Ni12GaTe20Cl3 in P-3m1, (0001) facet, without spin polarization by r2SCAN+rVV10 => WF 6.14 eV
Os4ZnGa6Si in P2, (100) facet by r²SCAN => WF 4.70 eV
Cd2Al4Cr3Te12 in C2/m, (001) facet by r2SCAN+rVV10 => WF 4.56 eV
ThGe in I41md, (110) facet by r²SCAN => WF 3.00 eV
HfCoSi in Pnma, (112) facet by r²SCAN => WF 4.19 eV
Ta2CSe in R-3m, (0001) facet by r²SCAN => WF 5.19 eV
Zr6CuAu2 in Fmmm, (010) surface by r²SCAN => WF 3.94 eV
ThOs2P2 in P4/nmm, (102) facet by r²SCAN => WF 4.22 eV
Li2Pt3Cu2 in Ibam, (120) facet by r²SCAN => WF 3.94 eV
Pd3S2 in R32, (10-14) facet by RPBE => WF 5.15 eV
LaPd4B in Pnma, (015) surface by r²SCAN => WF 3.78 eV
VW in Fd-3m, (221) facet by r²SCAN => WF 4.30 eV
Li17Mg18Ni4 in I4/mmm, (001) facet by r²SCAN => WF 2.96 eV
TaPd3 in Pmmn, (101) surface by r²SCAN => WF 4.77 eV
Ba2AuO3 in Immm, (121) surface by r2SCAN+rVV10 => WF 2.69 eV
MnP-type platinum monogermanide, (101) facet by r²SCAN => WF 5.02 eV